Q: What does r2SCAN+rVV10 give for K2Cu2Te5 in Cmcm?
A: The absorption of a small sphere in water (400 to 700 nm) is 14 μm²/μm³ and the absorption of a small sphere in water (700 to 1350 nm) is 4.2 μm²/μm³.

Q: What does r2SCAN meta-GGA give for orthorhombic Er4Ni13C4 in Cmmm?
A: The absorption of a small sphere in water (400 to 700 nm) is 18 μm²/μm³ and the absorption of a small sphere in water (700 to 1350 nm) is 5.7 μm²/μm³.

Q: What does r2SCAN meta-GGA give for tetragonal ScMgHf2N in P4/mmm?
A: The absorption of a small sphere in water (400 to 700 nm) is 15 μm²/μm³ and the absorption of a small sphere in water (700 to 1350 nm) is 5.1 μm²/μm³.

Task: estimate the r2SCAN meta-GGA result for PdPt2Ag4 in R-3m.
Answer: absorption of a small sphere in water (400 to 700 nm) 22 μm²/μm³ and absorption of a small sphere in water (700 to 1350 nm) 4.3 μm²/μm³

Q: What does r2SCAN meta-GGA give for Mn3AuN in Pm-3m?
A: The absorption of a small sphere in water (400 to 700 nm) is 13 μm²/μm³ and the absorption of a small sphere in water (700 to 1350 nm) is 5.5 μm²/μm³.

Q: What does r2SCAN meta-GGA give for hexagonal BaPdPtAu3 in P-6m2?
A: The absorption of a small sphere in water (400 to 700 nm) is 19 μm²/μm³ and the absorption of a small sphere in water (700 to 1350 nm) is 5.9 μm²/μm³.

Task: estimate the r2SCAN meta-GGA result for Ag2BiSnSe4 in R3m.
Answer: absorption of a small sphere in water (400 to 700 nm) 9.1 μm²/μm³ and absorption of a small sphere in water (700 to 1350 nm) 3.4 μm²/μm³

Task: estimate the r2SCAN meta-GGA result for SrPt2Al2 in I4/mmm.
Answer: absorption of a small sphere in water (400 to 700 nm) 31 μm²/μm³ and absorption of a small sphere in water (700 to 1350 nm) 4.1 μm²/μm³